OH adsorbed on hydroxylated monoclinic ZrO2(001), with 7.5 bridging OH per nm², not dissociated, surface concentration 0.93E14 cm-2 / r2SCAN+rVV10 / Bader net charge on the adsorbed molecule or its fragments -0.40 e / shift in the local vacuum level above the surface upon adsorption -0.11 eV / modulus of the adsorbate's Hirshfeld-projected spin magnetic moment 0.44 μB